compound  space group  system  functional  result
Mo3GeSi5  Fmm2  -  r2SCAN  a 4.558 Å; b-axis length 13.67 Å; lattice parameter c 7.877 Å
trigonal ordered In0.25Ga0.75Se0.25S0.75  P3m1  As_Se center, 1 in 4  PBE+D3(BJ)  a 3.729 Å; lattice parameter c 15.51 Å; mean distance between the dopant and its 3 nearest neighbours 2.397 Å; per-atom volume change ΔV/V0 -0.932 %
tetragonal LaRu2P2  I4/mmm  Cu_Ru center, 1 in 10  PBEsol  a 3.959 Å; lattice parameter c 10.92 Å; mean distance between the dopant and its 4 nearest neighbours 2.372 Å; per-atom volume change ΔV/V0 0.259 %
trigonal ordered In0.25Ga0.75Se0.75S0.25  P3m1  Pb_In center, 1 in 4  PBE+D3(BJ)  a 3.803 Å; lattice parameter c 16.09 Å; mean distance between the dopant and its 4 nearest neighbours 2.773 Å; per-atom volume change ΔV/V0 1.178 %
rhombohedral BAlAsSb  R3m  -  PBE  a 3.877 Å; lattice parameter c 19.45 Å; density 4.613 g cm⁻³; average nearest-neighbor distance 2.249 Å; shortest interatomic distance 2.105 Å
trigonal ordered Ga0.5Al0.5N  P3m1  Ge_N center (site 6 of 6), 1 in 24  r2SCAN  a 3.161 Å; lattice parameter c 15.65 Å; mean distance between the dopant and its 4 nearest neighbours 2.223 Å; per-atom volume change ΔV/V0 3.527 %
monoclinic ordered KTa0.5Nb0.5O3  C2  -  PBEsol  a 7.965 Å; b-axis length 8.027 Å; lattice parameter c 3.982 Å
monoclinic Ge2Si2C  Cm  -  PBE  a 6.320 Å; b-axis length 3.653 Å; lattice parameter c 15.39 Å